Simulation summary

Q: What does r2SCAN give for a neutral vacant bismuth site (Va(Bi)) in rhombohedral BiFeO3 in R3c (30-atom supercell)?
A: The net spin moment of the cell is 1 μB and the largest spin moment on one atom is 3.958 μB.

Task: estimate the r2SCAN result for the (010) surface of HfTa2Nb2C5 in Cm (d_slab = 8.9 Å).
Answer: surface energy 1.62 J/m2

Task: estimate the PBE result for GaAlNAs in P3m1.
Answer: lattice constant a 3.559 Å, lattice constant c 6.048 Å, density 4.647 g/cm³, mean distance to the nearest neighbour 2.108 Å and shortest distance between two atoms 1.994 Å

Task: estimate the PBE result for the (100) surface of Ba4Sr in I4/m (d_slab = 10.8 Å).
Answer: surface energy 0.60 J/m2

Task: estimate the PBEsol result for In3AsSb2 in P3m1 (remark: doubtful).
Answer: density of states within about 0.4 eV of the Fermi level 0.061 states/eV per atom

Task: estimate the PBE result for GaAlP2 in P1.
Answer: lattice constant a 3.886 Å, lattice constant b 6.391 Å and lattice constant c 10.27 Å

Q: What does SevenNet-0 (machine-learned potential) give for the (100) surface of CaBe2Ge2 in P4/nmm (d_slab = 8.1 Å)?
A: The surface energy is 0.67 J/m2.

Task: estimate the SCAN result for the (110) surface of β-CsCl (d_slab = 22.5 Å).
Answer: ionization energy 5.76 eV
Measurements on CsCl (Pm-3m) find an ionisation energy of 7.71 eV (photoelectric threshold).